DFT results

According to DD-r2SCANH with spin-orbit coupling, IrSbS in Pca2₁ has an excess of the least direct gap over the band gap by DD-r2SCANH of 0.49 eV.
At the DD-r2SCANH with spin-orbit coupling level, Ga₅Y₃O₁₂ in Ia3̄d shows an excess of the least direct gap over the band gap by DD-r2SCANH of 0.00 eV.
At the DD-r2SCANH with spin-orbit coupling level, In₄BaSe₇ in Pmn2₁ shows an excess of the least direct gap over the band gap by DD-r2SCANH of 0.00 eV.
At the DD-r2SCANH with spin-orbit coupling level, chalcopyrite ZnGeN₂ shows an excess of the least direct gap over the band gap by DD-r2SCANH of 0.00 eV.
According to DD-r2SCANH with spin-orbit coupling, SnZnSrSe₄ in Ama2 has an excess of the least direct gap over the band gap by DD-r2SCANH of 0.07 eV.
At the DD-r2SCANH with spin-orbit coupling level, Sn₂GaNaN₄ in I4̄2m shows an excess of the least direct gap over the band gap by DD-r2SCANH of 0.00 eV.
According to DD-r2SCANH with spin-orbit coupling, chalcopyrite ZnSiAs2 in I-42d has an excess of the least direct gap over the band gap by DD-r2SCANH of 0.00 eV.
At the DD-r2SCANH with spin-orbit coupling level, 2H delafossite AlAgO₂ shows an excess of the least direct gap over the band gap by DD-r2SCANH of 1.24 eV.
At the DD-r2SCANH with spin-orbit coupling level, HfSiO4 in I41/amd shows an excess of the least direct gap over the band gap by DD-r2SCANH of 0.40 eV.